Simulation summary

tantalum tin telluride Ta2Sn3Te10 (P-3m1, no. 164) | rev-vdW-DF2 | formation energy from the elements -0.13 eV per atom
PtAg3 (Pm-3m) | hybrid DFT (HSE06) | formation energy from the elements -0.02 eV per atom
ruthenium copper phosphide RuCuP (F-43m, no. 216) | hybrid DFT (HSE06) (remark: doubtful: it includes the strain energy of another functional's geometry) | formation energy from the elements -0.30 eV per atom
barium tin telluride Ba2SnTe5 (Cm, no. 8) | AM05 (remark: doubtful: it includes the strain energy of another functional's geometry) | formation energy from the elements -0.93 eV per atom
τ-AlMn (P4/mmm, no. 123) | DFT (r2SCAN) | formation energy from the elements -0.32 eV per atom [experiment: AlMn (phase not stated): formation enthalpy = -43.4 kJ/mol]
Co3Ru4Cu5 (P3m1) | DFT (r2SCAN) | formation energy from the elements 0.16 eV per atom
BeMg3S4 (P-43m) | hybrid DFT (HSE06) | formation energy from the elements -1.40 eV per atom
PtZr2SiGe (I4/m, no. 87) | N12 | formation energy from the elements -1.12 eV per atom
titanium palladium selenide Ti6PdSe2 (P-62m, no. 189) | hybrid DFT (HSE06) | formation energy from the elements -0.72 eV per atom
palladium nickel germanide Pd3NiGe4 (Pm, no. 6) | DFT-LDA (remark: doubtful: it includes the strain energy of another functional's geometry) | formation energy from the elements -0.41 eV per atom
lead nickel oxide PbNiO3 (Pm-3m, no. 221) | DFT (PBEsol) | formation energy from the elements -0.79 eV per atom
Mg4Pd2GaAl (P-6) | DFT (PBEsol) | formation energy from the elements -0.51 eV per atom
Co3PtNi2 intermetallic (I4_1/amd, no. 141) | DFT (PBEsol) | formation energy from the elements -0.03 eV per atom
Ti6SiC2 (P-6, no. 174) | PET-MAD-S 1.6 (machine-learned potential) | formation energy from the elements -0.57 eV per atom
lanthanum lead nitride La3PbN2 (I4/mmm, no. 139) | mBEEF | formation energy from the elements -1.26 eV per atom
Fe2CoPtNi2 (P4mm) | hybrid DFT (HSE06) (remark: doubtful: it includes the strain energy of another functional's geometry) | formation energy from the elements -0.17 eV per atom
ordered Zn0.75Cd0.25SnAs1.5Sb0.5 (P1, no. 1) | SevenNet-0 (machine-learned potential) | formation energy from the elements -0.15 eV per atom
B19 PtTi (Pmma, no. 51) | SevenNet-l3i5 (machine-learned potential) | formation energy from the elements -0.96 eV per atom
Ti4NiAg (P4/mmm) | hybrid DFT (HSE06) | formation energy from the elements -0.16 eV per atom
NbWPd8 intermetallic (P4/m, no. 83) | DFT (PBEsol) | formation energy from the elements -0.26 eV per atom
LiIn2F6 (P321) | DFT (r2SCAN) | formation energy from the elements -2.67 eV per atom
MnRh7 (Fm-3m) | hybrid DFT (HSE06) (remark: doubtful: it includes the strain energy of another functional's geometry) | formation energy from the elements -0.16 eV per atom
In3BN3Sb (P3m1, no. 156) | rev-vdW-DF2 | formation energy from the elements 0.19 eV per atom
FeAuFBr3 (P1, no. 1) | r2SCAN+D3(BJ) | formation energy from the elements -0.93 eV per atom
molybdenum iron boride Mo2FeB2 (P4/mbm, no. 127) | SevenNet-0 (machine-learned potential) | formation energy from the elements -0.51 eV per atom
magnesium tin oxide Mg2SnO4 (C2/m, no. 12) | DFT (r2SCAN) | formation energy from the elements -2.47 eV per atom
PuZn2 intermetallic (P6/mmm, no. 191) | DFT (PBEsol) | formation energy from the elements -0.31 eV per atom
BaNiPb3 intermetallic (I4mm, no. 107) | BEEF-vdW | formation energy from the elements -0.27 eV per atom
yttrium tungsten phosphide YWP3 (Cmcm, no. 63) | MS2 (remark: doubtful: it includes the strain energy of another functional's geometry) | formation energy from the elements -0.28 eV per atom
Cd5HgSe3Te3 (Pm, no. 6) | DFT (PBEsol) | formation energy from the elements -0.41 eV per atom
La4VP2Se (P2/m) | DFT (PBEsol) (remark: not the ground state) | formation energy from the elements -0.98 eV per atom
MnCo2In3 intermetallic (P4/mmm, no. 123) | DFT (r2SCAN) (remark: doubtful) | formation energy from the elements 0.13 eV per atom